Computed values

With one-shot HSE06 on r²SCAN+rVV10 orbitals and geometries, we obtain for a free-standing slab model of the anatase (I41/amd) TiO₂ (100) surface containing 8 cation layers (2×1 supercell, 4 HCl adsorbed on each surface per 72 Å² cell) (remark: not checked against measurements; sensitive to the arrangement of H; one-shot gaps come out too wide in this compound; the k-mesh can miss a band edge) an electron affinity averaged over both surfaces of 4.88 eV and a calculated band-gap energy (counting any surface states) of 3.6 eV.
With r²SCAN+rVV10, we obtain for a free-standing (100) slab of antipolar orthorhombic (Pbca) HfO₂ with 6 cation layers (Miller indices refer to a 10.0 × 5.2 × 5.0 Å cell, 2 O per 26 Å² cell on each surface replaced by 2 F each) (remark: not checked against measurements) an E_surf (mean of both faces, relative to the crystal and free HF and H2O at 0 K) of -1.0 J m⁻², a relative energy (references: monoclinic P21/c bulk, free HF and free H₂O, 0 K) of -236.2 meV per cation, a total energy of the corresponding bulk phase relative to the bulk m-phase (P21/c) of 24.0 meV per cation, an E(products) − E(reactants) per O replaced by 2 F when the clean slab reacts with HF and liberates H₂O of -2.726 eV, an absolute vacuum-level difference between the two surfaces of 0.00 eV and an ionisation energy minus that of the adsorbate-free film (taken from the bulk valence band edge, mean of both sides) of -0.09 eV.
Calculations on Cu at the fcc Ir Σ7 (321)[1̄11] symmetric tilt GB (solute replacing Ir at 2.0 Å from the GB plane, coverage of 1 atom per 0.83 nm²) with r2SCAN meta-GGA (remark: this method missed its lab check) yield a solute binding energy relative to a substitutional site in bulk Ir, negative if bound of -0.05 eV.
With RPBE//rev-vdW-DF2, we obtain for the reaction Rh(acac)3* + O* → Rh(acac)2* + CH3C(O)2CHC(CH3)O* on Rh(111) (acac: acetylacetonate) (remark: this method puts whole depositions too far uphill) an energy change of the surface reaction, each species adsorbed on its own of 0.37 eV.
Calculations on the reaction O-H* + MoOF4 → O-MoOF3* + HF on hydroxylated m-ZrO₂(1̄11) with 4.5 × 10¹⁴ bridging OH/cm² (surface cell area 1.33 nm²) with HSE06-D3(BJ)//r²SCAN+rVV10 (remark: r2SCAN+rVV10 missed its lab check on barriers; a lower path may exist) yield a transition-state energy referenced to the reactants at infinite separation of -2.35 eV.
Calculations on an inhibitor layer of (dimethylamino)dimethyl(3,3,3-trifluoropropyl)silane (bound by SiMe2(C2H4CF3)(NMe2) + H* → SiC5H10F3* + C2H7N) on amorphous Al₂O₃ with 7.2 OH/nm² (surface cell area 1.11 nm²) with HSE06-D3(BJ)//r²SCAN+rVV10 (remark: r2SCAN+rVV10 missed its lab check on layers' densities and losses; one patch of a glass that a learned potential made; the slab has a lower form) yield a saturation coverage θ_sat (filled until no sites remain or further molecules gain over 0.5 eV less than the first) of 2.7 molecules per nm².
Calculations on the reaction ZrCl4 → ZrCl3* + Cl* (dissociative adsorption) on TiN(100) clean surface (1.16 nm² supercell) with r²SCAN+rVV10 yield a change in activation energy on including ZPE, with the adsorbed state as the initial state of -0.02 eV, a ZPE correction to the transition state energy, referenced to the separated reactants of 0.04 eV, a ΔE_ZPE of adsorption, prior to reaction of 0.05 eV and a zero-point correction to ΔE_rxn, from the separated reactants to the product of 0.04 eV.
Calculations on CH₃CCH adsorbed on the (110) facet of Mo₃Si with Si as the terminating layer with rev-vdW-DF2 yield a ΔZPE_ads of 0.05 eV, a net Bader charge of the adsorbate of -1.24 e, a change in work function due to adsorption of one adsorbate per 1.35 nm² of -0.23 eV and a highest harmonic vibrational frequency of the adsorbate of 2990 cm-1.